Calculated properties

beta-trisilicon tetranitride (P6₃/m, #176), H dopant on a N site (H_N), N 2c site on the threefold axis, +2 charge state, free-carrier scattering neglected, defect concentration 1 × 10²⁰ cm⁻³, directionally averaged by PBEsol (partly with r2SCAN force constants) + T-matrix and Boltzmann transport (remark: the same calculation in r2SCAN missed its lab check on dopants that give free carriers; the defect's scattering is probably a little low; this method makes the pure crystal's conductivity far too high; rough, as a distortion around the defect is nearly unstable) -> excess thermal resistivity at 300 K 6.4 m K/kW
monoclinic hafnium dioxide, F dopant on an O site (F_O), O site with CN = 3, q = -1, defect conc. 1E20/cm3, excl. free-carrier scattering, direction-averaged by PBEsol (partly with r2SCAN force constants) + T-matrix and Boltzmann transport (remark: the same calculation in r2SCAN missed its lab check on dopants that give free carriers; the defect's scattering is probably a little low; the change in the bonds probably reaches beyond the atoms calculated; the host's anharmonic force constants fit less well than usual; sensitive to a small gap between the defect's levels) -> lattice thermal conductivity κ_L at 300 K including only the force-constant perturbation of the defect 11.1 W/(m·K)
pristine Pt(111), tetrakis(dimethylamido)hafnium adsorbed on a full inhibitor layer of 3-hexyne (bound by hexyne → C6H9* + ½ H2; 3.0 per nm²), slab cell with a surface area of 1.67 nm² by r2SCAN+rVV10 -> shortest H(molecule)–H(inhibitor) distance 2.07 angstrom, height of the precursor Hf atom above the topmost heavy atom of the undisturbed layer 3.0 angstrom, q_Bader of the adsorbed molecule 0.01 e
gaseous MoCl3(OEt), name: trichloro(ethoxo)molybdenum by ωB97M-V//ωB97X-D3(BJ) (remark: the singlet is spin-contaminated, so the true gap is probably about twice this) -> singlet energy relative to the triplet (without ZPE) 0.32 eV
hydrogenated amorphous silicon, with 10% H by DD-PBE0 on r2SCAN+rVV10 cells (remark: a learned potential made the glass) -> calculated band gap measured between the tail-state edges 1.51 eV
(1̄11)-oriented β-ZrF₄ surface, reaction Zr* + 4 F* + HBr(g) → Zr vacancy + ZrF3Br(g) + HF(g) at a top Zr atom (originally bonded to 6 F), A = 1.80 nm² per surface cell by r2SCAN+rVV10 (remark: this method missed its lab check on which materials etch) -> ΔE_rxn per atom removed (overall reaction) 2.92 eV
bare W(110), reaction [C5HF6O2]* + Mo(CO)6 → [C5HF6O2]Mo(CO)5* + CO at a full inhibitor layer of hexafluoroacetylacetone (enol) (bound by Hhfac → C5HO2F6* + ½ H2; 2.0 per nm²), 1.48 nm² cell by r2SCAN+rVV10 (remark: not checked against measurements; the top may be a constrained point on the way into the layer) -> transition-state energy relative to the separated reactants 0.01 eV
tin substituting for zinc together with added hydrogen near the amorphous Al₂O₃/amorphous InGaZn₄O₇ interface, in the amorphous InGaZn₄O₇, 0.3 Å away from interface 1 by r²SCAN (remark: one site in one model; the glass itself may hold the carrier; its depth differs with its charge; the same calculation in HSE06 missed its lab check) -> (+3/+1) charge transition level above the VBM of amorphous InGaZn₄O₇ 1.12 eV
carbon (Fd3̄m, #227), substitutional F dopant (F_C) by DD-RSH-CAM (remark: this charge state isn't settled) -> nearest-neighbour distance d_NN of F (neighbour: C), charge +2 1.42 angstrom, fluorine displacement from the lattice site in the +2 charge state 0.31 angstrom, nearest-neighbour distance d_NN of F (neighbour: C), charge -2 1.28 angstrom, fluorine displacement from the lattice site in the -2 charge state 0.53 angstrom
ZB gallium monoarsenide, K dopant on a Ga site (K_Ga), 1E20 defects/cm3 of charge -2, K relaxes away from the ideal site, phonon scattering by carriers not included by PBEsol (partly with r2SCAN force constants) + T-matrix and Boltzmann transport (remark: the same calculation in r2SCAN missed its lab check on dopants that give free carriers; the defect's scattering is probably a little low; from a small supercell, whose images affect the defect strongly; rough, as an atom is too loosely held to be harmonic) -> mean inverse phonon lifetime at 0.5 THz from defect-induced force-constant changes alone 0.52 ns⁻¹, mean inverse phonon lifetime at 1 THz from defect-induced force-constant changes alone 160 ns⁻¹, mean inverse phonon lifetime at 1.5 THz from defect-induced force-constant changes alone 90 ns⁻¹, mean inverse phonon lifetime at 2 THz from defect-induced force-constant changes alone 90 ns⁻¹, mean inverse phonon lifetime at 3 THz from defect-induced force-constant changes alone 75 ns⁻¹, mean inverse phonon lifetime at 4 THz from defect-induced force-constant changes alone 120 ns⁻¹
wurtzite Al₀.₆₇Sc₀.₃₃N with 8.33% Y on the cation sublattice, fully relaxed Al₂₈Sc₁₆Y₄N₄₈ supercell, one special quasi-random structure by HSE -> piezoelectrically stiffened longitudinal sound velocity along the c axis 8.32 km/s
amorphous-phase W₆₅O₃₅, generated by the melt-quench method, ionic motion neglected by PBEsol + Kubo-Greenwood (remark: the same calculation in r2SCAN missed its lab check on glasses; its elements have begun to separate, so it may depend on the cell's size; not fully relaxed; a learned potential made the glass) -> residual resistivity 237 uOhm cm
grain-boundary Mn in fcc Rh, S11 (113)[11̄0] symmetric tilt boundary, Γ = 1/0.84 atoms/nm² by GGA-PBEsol (remark: only its sign in r2SCAN was checked against measurements) -> free-surface minus interface segregation energy per solute atom (Rice-Wang, negative = embrittling), with the most stable site on either fracture surface -0.04 eV
pristine Cu(111), tricarbonyl(trimethylenemethane)ruthenium adsorbed on a full inhibitor layer of butylamine (bound by BuNH2 → C4H10N* + ½ H2; 6.1 per nm²), less one molecule per cell,, slab cell with a surface area of 1.48 nm² by transition-state theory on r2SCAN+rVV10 (remark: not checked against measurements; with estimated vibrations) -> 150 °C rate constant for desorption as the intact molecule, as log10(k/s⁻¹) 12.6
interstitial H near the interface of amorphous HfO2 on monolayer MoS2, 5.9 Å into the amorphous HfO2 from interface 2, bonded to 1 O at charge +1, bonded to 2 Hf at charge -1 by HSE06+D3(BJ) (remark: one site in one model; shallow levels aren't counted) -> thermodynamically stable charge state over the entire 1L-MoS₂ band gap 1 e
Pca2₁ HfO₂ with Lu on 3.12% and Ta on 3.12% of the cation sites, stress-free, single Hf₃₀LuTaO₆₄ special quasirandom structure, collective polarization reversal through the Pbcm intermediate with oxygen crossing the cation planes by DFT-LDA (remark: not checked against measurements) -> transition-state energy for polarization switching, relative to the initial polar state 161.0 meV per formula unit, energy of the switched state relative to the initial state, with the dopant sites unchanged 0.1 meV per formula unit, spontaneous polarisation along c, taken as half the switched charge 67.4 μC/cm²